Within DFT-PBEsol, the band of the O-H stretch of weakly hydrogen-bonded OH bonded to Si (the lower in wavenumber of 2 such; 2 modes per cell) at the reacting site before the step O-H* + Mo(NMe2)4 → O-Mo(NMe2)3* + HNMe2 on (101) surface of α-cristobalite SiO₂ with 4.9 Q³ silanols/nm² (simulation cell of 1.6 nm²) is found to have an average bond length for the stretching mode of 0.985 angstrom.

Within r2SCAN+rVV10, the band of the symmetric Si-C stretch of CH3 bonded to Mo and Si (one mode per cell) at the reacting site after the step SiHMe3 → SiMe3* + H* on bare Mo(110) (1.1 nm² cell) (remark: the product may have lower forms) is found to have an average bond length for the stretching mode of 1.917 angstrom and a longitudinal Cartesian force constant between the bonded atoms of 10.1 eV/Å².

The band of the symmetric Si-H stretch of SiH3 bonded to Si (one mode per cell) at the reacting site after the step SiH3Cl(g) → SiH3* + Cl* (at the two atoms of one dimer (bare Si and bare Si)) on H/Si(001)-(2×1) (fully covered apart from the reacting sites) (simulation cell of 2.4 nm²) was studied in r2SCAN+rVV10 (remark: the product may have lower forms), where its average bond length for the stretching mode equals 1.486 angstrom and its longitudinal Cartesian force constant between the bonded atoms equals 16.6 eV/Å².

Within DFT-PBEsol, the band of the O-H stretch of OH bonded to two Al (3 modes per cell) at the reacting site after the step O-H* + HfI4 → O-HfI3* + HI on hydroxylated α-Al2O3(0001), with 15.3 bridging OH per nm² (1.4 nm² cell) (remark: the product may have lower forms) is found to have an average bond length for the stretching mode of 0.973 angstrom.

The band of the symmetric C-H stretch of CH3 bonded to C (one mode per cell) at the reacting site before the step O-H* + O-ZnEt* → (O)2Zn* + C2H6 (earlier: ZnEt2 binds at O-H and loses Et as C2H6) on amorphous InGaZnO4 with 6.9 OH per nm² (1.2 nm² cell) was studied in rev-vdW-DF2 (remark: one small patch, and a learned potential made the glass), where its average bond length for the stretching mode equals 1.104 angstrom.

The band of the antisymmetric C-H stretch of CH2 bonded to C and Ru (2 modes per cell) at the reacting site after the step Ru(dmbd)(CO)3 → Ru(dmbd)(CO)2* + CO (dmbd = 2,3-dimethylbutadiene) on β-Si3N4(0001) with 6.0 NH2 and 6.0 NH per nm² (1.5 nm² cell) was studied in rev-vdW-DF2 (remark: the product may have lower forms), where its average bond length for the stretching mode equals 1.095 angstrom.

The band of the Ti-N stretch of N bonded to two C and Ti (one mode per cell) at the reacting site after the step Ti(NMe2)4 → Ti(NMe2)3* + NMe2* on bare iridium (111) substrate (simulation cell of 1.0 nm²) was studied in r2SCAN+rVV10 (remark: the product may have lower forms), where its average bond length for the stretching mode equals 1.920 angstrom, its longitudinal Cartesian force constant between the bonded atoms equals 15.4 eV/Å² and its contribution of the assigned motion to the band equals 40 %.